crystal, system, functional, remark, quadrupole coupling C_Q of ¹⁷O [MHz], field-gradient asymmetry η
amorphous InGaZnO4, "O atom (bonded to 2 Ga and 1 Zn; 3.55 Å from the defect) at an O vacancy holding one H (charge +1; as H on metal; the missing O was bonded to 1 Ga and 2 Zn; nearest metals Zn at 1.9 Å, Zn at 2.1 Å, Ga at 2.1 Å, Zn at 2.8 Å and In at 3.3 Å)", r2SCAN, such values missed their lab check; a learned potential made the glass; includes a lasting rearrangement of the glass, 2.61, 0.55